DFT results

Crystal; Space group; System; Functional; Remark; Result
amorphous InGaZnO4 (cooled at 270 K/ps); -; O atom (bonded to 2 In and 2 Zn at 1.98 to 2.42 Å), defect-free, quenched sample 4; LAK on r2SCAN geometries; "such values missed their lab check; a learned potential made the glass"; electric quadrupole coupling constant C_Q of the O-17 nucleus 3.61 MHz
elementary step BHOC(CH3)(CHC(CH3)(O))(ads) → acac(ads) + BH(ads) on the Ru(10-11) surface; -; acac: acetylacetonate; optB88-vdW//rev-vdW-DF2; not checked against measurements; surface reaction energy ΔE, each adsorbate in its own cell -0.38 eV
Σ27 (115)[1-10] symmetric tilt grain boundary in fcc Cu; -; -; r2SCAN meta-GGA; "not checked against measurements; may depend on the cell's size"; interfacial work of separation 3.08 J/m^2
gaseous CH3N(CH3)CHCHN(CH3)CH3; -; -; PBE0-D3(BJ); -; "molecular dipole moment 0.72 D; HOMO eigenvalue -4.76 eV; calculated HOMO–LUMO separation 4.58 eV; vibrational energy at 0 K 523.8 kJ/mol; standard molar entropy at 298 K 397 J/(mol K)"
free-standing (100) slab of antipolar orthorhombic (Pbca) Hf0.5Zr0.5O2 with 6 cation layers; -; indexing cell 10.0 × 5.2 × 5.1 Å, alternate-plane Hf/Zr order, substitution per face: 2 × (2 F for one O) per 27 Å²; PBEsol on r2SCAN+rVV10 geometries; not checked against measurements; "surface energy (mean of both faces, relative to the crystal and free HF and H2O at 0 K) -0.92 J/m^2; formation energy relative to bulk monoclinic P21/c and gas-phase HF and H2O at 0 K -212.2 meV per cation; polymorph energy of the bulk from which the slab was cut, measured from the monoclinic (P21/c) bulk 40.9 meV per cation; ΔE per O → 2 F exchange vs. the bare slab (HF in, H2O out, negative if favorable) -2.274 eV; size of the vacuum-level shift from one face to the other 0.00 eV"
alpha-GeTe; R3m; B on Ge's site, with the pure elements as reservoirs; r2SCAN+rVV10 with HSE06 band edges; not checked against measurements; "energy of defect formation with the Fermi level at the gap centre 2.31 eV; most stable charge state with the Fermi level at midgap 0.00 e"
product complex of the gas-phase protolysis Rh(cod)Cp + CH3OH → Rh(CH3O)(cod) + CpH; -; "singlet; cod: 1,5-cyclooctadiene"; r2SCAN-D4//ωB97X-D3(BJ); not checked against measurements; 298 K enthalpy referenced to the isolated reactants 68.3 kJ/mol
fluorinated α-Al2O3(1-102), with 8.2 terminal F and 8.2 bridging F per nm²; -; "band of the Al-F stretch of F bonded to Al (mixed with the motion of the slab's own bonds; the higher in wavenumber of 2 such; one mode per cell), 1.2 nm² per periodic cell"; DFT (PBEsol); -; mean bond length ⟨r⟩ of the stretching bonds 1.634 Å
elemental iron; No. 229; sheared along [1-10] on (110), cell otherwise free to relax; DFT (PBEsol); -; "relative volume change at 21% shear strain 1.4 %; relative volume change at 24.5% shear strain 1.7 %"
Al/Ta-substituted TiO2 with the α-PbO2 crystal structure (2 Ti-site Al and 2 Ti-site Ta per 8 f.u.); -; relaxed to zero stress, lowest-energy configuration sampled; HSE06 on r2SCAN+rVV10 geometries; "the same calculation in r2SCAN+rVV10 missed its lab check; these methods wrongly put other TiO2 phases below rutile; the α-PbO2-type cell's phonons weren't tested"; relative phase energy E − E(rutile) -37.6 meV per formula unit
Pt in place of one Rh atom 2.2 Å below the stepped Rh(211) surface; -; -; rev-vdW-DF2; this method missed its lab check on pure metals; "reaction energy ΔE for host + Pt(s) → Pt-substituted host + Rh(s) -0.04 eV; solute segregation energy (zero at the corresponding site 4.5 Å deep, negative where this site is more stable) 0.01 eV"
an isolated pair of neutral F and Ir atoms; -; lowest electronic state found, relative to the separate atoms; scalar-relativistic LDA; not checked against measurements; "E_int at R = 0.5 Å 1016.8 eV; E_int at R = 0.6 Å 546.3 eV; E_int at R = 0.7 Å 301.7 eV"
cobalt monoaluminide; No. 221; unsupported (110) film with a thickness of 1.2 nm, made, slab of 6 atomic layers, ordered Cl adlayer (8.9 atoms/nm²) on the top surface, 300 K, transport along [001]; DFT (PBEsol); "not checked against measurements; the adsorbed atoms are so close that they probably repel and overlap"; "ballistic conductance per unit width for a Fermi level shift of -0.2 eV 14.0 G₀/nm; ballistic conductance per unit width for a Fermi level shift of -0.1 eV 11.4 G₀/nm; ballistic conductance per unit width for a Fermi level shift of +0.1 eV 8.11 G₀/nm; ballistic conductance per unit width for a Fermi level shift of +0.2 eV 7.78 G₀/nm"
the aqueous reaction H2O + SiH(OH)2(GeH3) → SiH(OH)3 + GeH4; -; undissociated molecules at 1 mol/L in pure water, no explicit solvent; r2SCAN-D4/SMD//B3LYP-D4; checked against only a few measurements; ΔG_rxn at 25 °C -110.1 kJ/mol
InF3(01-12) slab; -; ligand transfer F* + Hhfac → hfac* + HF, which hands hfac to a top In atom (originally bonded to 6 F), 1.17 nm² slab cell; rev-vdW-DF2//r2SCAN+rVV10; "not checked against measurements; the product has a lower form"; "reaction energy from the separated reactants to the separated products 0.56 eV; desorption energy (E_des) of the gas-phase product 1.04 eV"
H-terminated Si(110) except at the reaction site; -; reaction PH3(g) → PH2* + H* (dissociative adsorption) at two bonded surface atoms (bare Ge and bare Ge), in-plane supercell area 1.25 nm²; transition-state theory on HSE06-D3(BJ)//r2SCAN+rVV10; r2SCAN+rVV10 missed its lab check on barriers; "log10 of the rate in s⁻¹ per unoccupied site for gas-phase reactant at 1 Torr crossing the barrier at 400 °C 3.0; log10 of the rate in s⁻¹ per unoccupied site for gas-phase reactant at 1 Torr crossing the barrier at 600 °C 2.8; log10 of the rate in s⁻¹ per unoccupied site for gas-phase reactant at 1 Torr crossing the barrier at 800 °C 2.8; log10 of the rate in s⁻¹ per unoccupied site for gas-phase reactant at 1 Torr crossing the barrier at 1000 °C 2.8; log10 of the rate constant in s⁻¹ from the adsorbed state at 400 °C 6.4; log10 of the rate constant in s⁻¹ from the adsorbed state at 600 °C 7.7"
polar orthorhombic zirconium oxide; -; vanadium atom occupying a zirconium lattice site; DD-RSH-CAM; "a charge may not be stable; the carriers may be the host's own; this method missed its lab check"; lowest stable net charge -3 e
As_W in WSi2(112) (tetragonal, Si-terminated, site depth 3.1 Å); -; As does not stay on-site when relaxed; rev-vdW-DF2; metastable, as a structure with a displaced host atom lies lower; "height of the arsenic atom over the uppermost atoms of the pristine surface -2.26 Å; As displacement from the ideal lattice site 0.88 Å; closest arsenic–silicon contact distance 2.59 Å; closest arsenic–tungsten contact distance 2.68 Å; partial charge on As from Bader analysis -0.37 e; greatest distance moved by a host atom 0.88 Å"
one added water molecule (whole or as two hydroxyls) in amorphous In-Ga-Zn oxide (In:Ga:Zn = 2:1:2); -; mean over sites beside voids; DD-PBE0; "a learned potential made the glass; not checked against measurements, and a related check on crystals missed"; energy of the dissociated state (two OH groups) relative to the molecular state -0.20 eV
β-Si3N4 (0001) surface with NH2 and NH densities of 6.0 and 6.0 nm⁻², respectively; -; reaction N-H* + GaMe3 → N-GaMe2* + CH4 (first ligand exchange), in-plane supercell area 1.50 nm²; rev-vdW-DF2//r2SCAN+rVV10; r2SCAN+rVV10 missed its lab check on barriers; "activation barrier relative to the adsorbed state 1.31 eV; ΔE‡ measured from the infinitely separated reactants 0.42 eV; backward barrier from the adsorbed products 1.43 eV"
Ca-doped polar orthorhombic ZrO2 (Pca2₁) with Ca on 3.12% of cation sites and charge-compensating vacancies on 1.56% of O sites; -; (001) thin film under +3% biaxial strain, one quasirandom Zr31CaO63 supercell; DFT (PBEsol); not checked against measurements; "mean static dielectric constant at fixed strain 31.0; out-of-plane static dielectric constant at fixed strain 32.7; average high-frequency dielectric constant ε_∞ 5.41; static dielectric constant for E ∥ a (long axis), clamped cell 24.1; static dielectric constant along b at fixed strain 36.4; clamped static relative permittivity along the polar axis c 32.7"
gaseous hydrogen fluoride (HF); -; F atom (bonded to H), molecule in vacuo; r2SCAN+rVV10; -; bonded F–H distance 0.92 Å
single gas-phase pair of neutral Rb and Y atoms; -; head-on approach along the lowest potential curve found, at the stated c.m. energy; scalar-relativistic CCSD(T); not checked against measurements; "r_min at 1 eV 2.649 Å; r_min at 3 eV 2.269 Å; r_min at 10 eV 1.885 Å; r_min at 30 eV 1.544 Å; r_min at 100 eV 1.197 Å; r_min at 300 eV 0.904 Å"
dissociation of IrO(chd)* into IrO* and chd* on Ir(111); -; chd: 1,3-cyclohexadiene; optB88-vdW//rev-vdW-DF2; the same calculation in rev-vdW-DF2 missed its lab check; forward barrier E_a,fwd, referenced to the adsorbed reactant 1.42 eV